[HSE06] Zn2AuZr [Fm-3m, cubic], (1 1 0) facet, 6.7 Å thick film: vacuum work function = 4.20 eV
[r²SCAN] AuPd3 [I4/mmm, tetragonal], (1 0 0) facet, 5.9 Å thick film: vacuum work function = 5.16 eV